Q: What does AM05 give for the neutral $\mathrm{Ni_{Cu}}$ defect in CuNi$_{3}$O [#221] (40-atom cell, from the pure elements) (remark: doubtful: it includes the strain energy of another functional's geometry)?
A: The formation energy is 0.62 eV.

Task: estimate the MACE-MPA-0 (machine-learned potential) result for the neutral $\mathrm{V_{H}}$ defect in CoCs$_{3}$H$_{6}$ [#225] (30-atom cell, from the pure elements).
Answer: formation energy 0.89 eV

Q: What does DFT (PBEsol) give for a neutral Pt vacancy (site 4 of 5) in MoFePt14 [P4/mmm] (32-atom cell, from the pure elements)?
A: The formation energy is 1.44 eV.

Task: estimate the PET-OMAD-S (machine-learned potential) result for the neutral $\mathrm{Cd_{Zn}}$ defect (next to 4 S) in Cd$_{5}$S$_{6}$SeZn$_{2}$ [#160] (42-atom cell, from the pure elements).
Answer: formation energy 0.12 eV

Q: What does HSE06 hybrid DFT give for the neutral $\mathrm{V_{O}}$ defect in MnO$_{6}$SrTe [#149] (27-atom cell, from the pure elements) (remark: doubtful: it includes the strain energy of another functional's geometry)?
A: The formation energy is 3.15 eV.

Q: What does r2SCAN meta-GGA give for the neutral $\mathrm{Ni_{Ti}}$ defect (site 2 of 2) in Al$_{2}$GaNiRh$_{2}$Ti$_{3}$ [#38] (27-atom cell, from the pure elements)?
A: The formation energy is 1.80 eV.

Q: What does DFT (PBEsol) give for the neutral $\mathrm{Pd_{Y}}$ defect in BPd$_{6}$Y$_{2}$ [#225] (36-atom cell, from the pure elements)?
A: The formation energy is 2.20 eV.

Q: What does DFT-LDA give for the neutral $\mathrm{V_{Al}}$ defect in AlAs$_{3}$GaIn [#156] (24-atom cell, from the pure elements) (remark: doubtful)?
A: The formation energy is 3.60 eV.